Simulation summary

Task: estimate the PBEsol on r2SCAN geometries result for Hf-site Ge in amorphous Hf41Si11N48 (mean value over the sites sampled) (remark: not checked against measurements; a learned potential made the glass; some hops differ from the host atom's; sites were chosen for an easy hop of the host's atom).
Answer: impurity–vacancy binding energy with a neighboring V_Hf (positive values mean attraction) -0.31 eV and ΔE_a vs Hf self-diffusion, vacancy hop (barrier difference − binding) -1.03 eV